Computed values

MACE-MPA-0 (machine-learned potential) predicts that Zn<sub>3</sub>O<sub>4</sub> (zinc oxide) (space group Fd-3m) ((111)-plane biaxial strain: +2.4%) has a V/N of 11.4 Å³/atom.